First-principles data

- a-InGaZnO$_4$ (cooling rate 3 K/ps), O atom (neighbours Zn at 2.10 Å (which has 4 O), In at 2.15 Å (6 O), In at 2.18 Å (6 O), In at 2.32 Å (6 O); 2.55 Å from the defect) at interstitial H (charge -1; as H on metal; nearest metals Zn at 1.8 Å, In at 2.0 Å, Zn at 2.1 Å, Ga at 3.1 Å and Ga at 3.4 Å): HSE06 on r2SCAN geometries (remark: such values missed their lab check; a learned potential made the glass; usually not the lowest form at this charge; includes a lasting rearrangement of the glass) quadrupole coupling C_Q of ¹⁷O 2.19 MHz, field-gradient asymmetry η 0.75